Computed values

formula  symmetry  system  theory  result
AlB2-type NbB2  P6/mmm  (10-10) in-plane biaxial strain of +1.6%  PBEsol+SOC  cell volume per atom 9 Å³ per atom
orthorhombic Mo4N3  Cmmm  -  r²SCAN+D3(BJ)  average DOS within approximately ±0.2 eV of the Fermi level 0.454 states/eV per atom
rhombohedral ScBi3S6  R-3  -  DFT (PBEsol)  average electronic part of the relative permittivity 11.18; n∞ (orientational average) 3.344; optical birefringence (extraordinary minus ordinary) -0.215
LaPd4Zn  Cmmm  -  r2SCAN meta-GGA  cell volume per atom 18 Å³ per atom